Simulation summary

a collision-limit estimate on PBE0-D3(BJ) gives the gas-phase reaction [AlH2F]2 → 2 AlH2F (remark: not checked against measurements) a log10 of an upper bound on the high-pressure rate constant in s⁻¹ at 200 °C of -1.0, a log10 of an upper bound on the high-pressure rate constant in s⁻¹ at 300 °C of 2.3 and a log10 of an upper bound on the high-pressure rate constant in s⁻¹ at 400 °C of 4.7.